* RhCuAl<sub>4</sub> (space group Cmmm), at 15 GPa: SevenNet-0 (machine-learned potential) average volume per atom 15 A^3/atom